When Nb₃HfO₈ [R3̄m] (cell parameters taken from HfZr₃O₈) is calculated with PBEsol, the calculated E_gap is 0.00 eV.